DFT results

| formula | symmetry | system | functional | remark | surface energy σ [J/m^2] |
|---|---|---|---|---|---|
| tetragonal Ta₂Ru₃Al | P4/mmm, #123 | (101) surface, 11.8 Å thick | r2SCAN | - | 3.02 |
| hexagonal FrPbCO₃F | P-6m2, #187 | (11-20) surface, 8.1 Å thick | PBEsol | doubtful: the cell isn't fully relaxed | 0.24 |
| monoclinic KInGe₂O₆ | C2/c, #15 | (001) surface, 10.9 Å thick | r²SCAN+D3(BJ)-ATM | - | 1.18 |
| monoclinic ordered Zr₀.₅Ti₀.₅Sb | P2₁, #4 | (001) surface, 11.0 Å thick | PBEsol | - | 1.61 |
| TiMoSi | Pnma | (001) surface, 12.0 Å film | vdW-DF2 | doubtful: it includes the strain energy of another functional's geometry | 2.04 |
| NiAu2Zn3 | P4/mmm | (101) surface, 8.6 Å film | r²SCAN+rVV10 | - | 1.52 |
| monoclinic Zn₂SnAs₃ | Cc, #9 | (010) surface, 6.1 Å thick | HISS | doubtful: it includes the strain energy of another functional's geometry | 0.81 |
| Sc2IrCo | Fm-3m | (110) surface, 11.1 Å film | optB88-vdW | doubtful: it includes the strain energy of another functional's geometry | 2.17 |
| hexagonal La₂PtAs₂ | P6₃/mmc, #194 | (10-10) surface, 15.0 Å thick | r²SCAN+D3(BJ)-ATM+SOC | doubtful: it includes the strain energy of another functional's geometry | 1.46 |
| tetragonal Cd₂HgS₂Te | I-4m2, #119 | (100) surface, 4.3 Å thick | LDA | doubtful: it includes the strain energy of another functional's geometry | 0.40 |
| tetragonal YHfCu₄ | P4/mmm, #123 | (110) surface, 9.4 Å thick | AM05 | doubtful: it includes the strain energy of another functional's geometry | 1.60 |
| tetragonal Sr₂NiH₅ | I4mm, #107 | (100) surface, 5.2 Å thick | r2SCAN | - | 0.75 |
| tetragonal Hf₅NbFe₄ | P4/mmm, #123 | (101) surface, 12.2 Å thick | PET-OMat-S (machine-learned potential) | - | 2.34 |
| monoclinic CaAg₂ZnF₈ | C2/m, #12 | (010) surface, 10.3 Å thick | PET-MAD-S 1.6 (machine-learned potential) | - | 0.41 |
| hexagonal Y₆MnAs₂ | P-62m, #189 | (10-10) surface, 13.5 Å thick | PBEsol | - | 0.92 |
| orthorhombic NbW | Cmmm, #65 | (010) surface, 11.3 Å thick | WC | doubtful: it includes the strain energy of another functional's geometry | 2.91 |